formula & space group & system & theory & remark & result \\
\hline
ZrSnTe & P4/nmm, no. 129 & neutral tin vacancy, cell size N$_{atoms}$ = 24 & LDA & doubtful & density of states within about 0.4 eV of the Fermi level 0.375 states/eV per atom \\
Ru & - & (10-10) surface slab, thickness: approx. 7 Å & PBEsol & - & density of states within about 0.2 eV of the Fermi level 1.429 states/eV per atom \\